Calculated properties

Task: estimate the HSE03 result for a neutral W vacancy (next to 3 S and 3 Se) in W2SSe3 in P3m1 (24-atom cell) (remark: doubtful: the moment doesn't fit the electron count, so bands are partly filled on this k-mesh).
Answer: calculated HOMO-LUMO gap 0.000 eV, net spin magnetisation per cell 1.5 μ_B and maximum local spin moment 0.141 μ_B

Task: estimate the PBE+D3(BJ) result for a Sb$_\text{Se}$ center in HfSe$_2$ in #164 (under -3% of biaxial strain in the (0001) plane, 1 in 18).
Answer: calculated HOMO-LUMO gap 0.000 eV

Task: estimate the DFT-PBEsol result for Al substituting for Sn (next to 6 Se) in a sheet of Sn2Se3S (1 in 12).
Answer: calculated HOMO-LUMO gap 0.000 eV

Task: estimate the GFN1-xTB (tight binding) result for an As$_\text{Si}$ center (site 1 of 2) in Si-XII (1 in 32).
Answer: calculated HOMO-LUMO gap 0.000 eV